DFT results

Task: estimate the DFT (r2SCAN) result for the Nb5Sb4 (210) surface in I4/m (remark: perhaps lowered by a distortion).
Answer: surface energy 0.95 J/m2

Task: estimate the Boltzmann equation in r2SCAN result for CaSiO3 in P21/c.
Answer: relative coherence contribution to the lattice thermal conductivity at 300 K (BTE, r2SCAN) 32.32 %, κ_L,max/κ_L,min (r2SCAN, 300 K) 1.3, lattice thermal conductivity along the least conductive direction at 300 K (r2SCAN) 1.75 W/m·K, mean phonon Γ/ω (r2SCAN, 300 K) 2.7 % and average κ_L at 300 K (BTE, r2SCAN) 2.05 W/m·K
Measurements on CaSiO3 (wollastonite, P-1) find a thermal conductivity of 4.03 W/(m K) (polycrystal, 298 K, average over crystal orientations).